First-principles data

amorphous InGaZnO4, O atom (bonded to 1 In and 2 Ga; 3.19 Å from the defect) at an O vacancy holding one H (charge +1; as H on metal; the missing O was bonded to 3 In and 1 Zn; nearest metals Zn at 1.9 Å, In at 2.0 Å, In at 2.4 Å, In at 2.4 Å and Ga at 3.5 Å) by HSE06 on r2SCAN geometries (remark: such values missed their lab check; a learned potential made the glass) => ¹⁷O QCC (C_Q) 5.79 MHz
In-Ga-Zn oxide (amorphous, 2:1:3 metal atomic ratio), O atom (bonded to 1 Ga and 2 Zn; 3.12 Å from the defect) at an O vacancy holding one H (charge +1; as H on metal; the missing O was bonded to 1 In, 1 Ga and 2 Zn; nearest metals Ga at 1.8 Å, Zn at 2.0 Å, Zn at 2.4 Å, In at 2.6 Å and Zn at 3.5 Å) by r2SCAN (remark: such values missed their lab check; a learned potential made the glass) => ¹⁷O QCC (C_Q) -3.82 MHz, EFG asymmetry parameter η 0.38
In-Ga-Zn oxide (amorphous, 1:1:2 metal atomic ratio), O atom (bonded to 1 In, 1 Ga and 1 Zn at 1.83 to 2.12 Å), sample 5, generated by quenching, no defect introduced by HSE06 on r2SCAN geometries (remark: such values missed their lab check; a learned potential made the glass) => ¹⁷O QCC (C_Q) 5.86 MHz
amorphous Ga2O3, O atom (bonded to 3 Ga; 2.43 Å from the defect) at an O vacancy holding one H (charge +1; as H on metal; the missing O was bonded to 4 Ga; nearest metals Ga at 1.8 Å, Ga at 2.1 Å, Ga at 2.2 Å, Ga at 2.3 Å and Ga at 3.4 Å) by r2SCAN (remark: such values missed their lab check; a learned potential made the glass; the sign means little, as η is near 1) => ¹⁷O QCC (C_Q) -4.86 MHz, EFG asymmetry parameter η 0.92
amorphous oxide of In and Zn in the atomic ratio 1:5, O atom (of a hydroxyl; neighbours Zn at 2.01 Å (which has 4 O), Zn at 2.08 Å (5 O), In at 2.25 Å (5 O); H at 0.991 Å; 0.99 Å from the defect) at interstitial H (charge +1; as a hydroxyl; nearest metals Zn at 2.4 Å, In at 2.8 Å, Zn at 2.8 Å, Zn at 2.8 Å and In at 2.9 Å) by HSE06 on r2SCAN geometries (remark: such values missed their lab check; a learned potential made the glass; includes a lasting rearrangement of the glass) => ¹⁷O QCC (C_Q) -4.73 MHz, EFG asymmetry parameter η 0.23